Within r2SCAN+D3(BJ), Ru$_{2}$Sc$_{3}$Si (P4/mmm) is found to have a density of states N(E) averaged over approximately E$_{F}$ ± 0.2 eV of 0.354 states/eV per atom.

Within DFT (PBEsol), LaCo2Ga2B (P4/mmm) (+1.12% shear strain between [100] and [001]) is found to have a density of states N(E) averaged over approximately E$_{F}$ ± 0.2 eV of 0.563 states/eV per atom, a spin polarization near the Fermi level of 24.97 %, a largest atomic spin magnetic moment of 0.647 μ_B, a ΔE vs. the undeformed cell of 0.524 meV/atom and a shear stress τ of 1.021 GPa.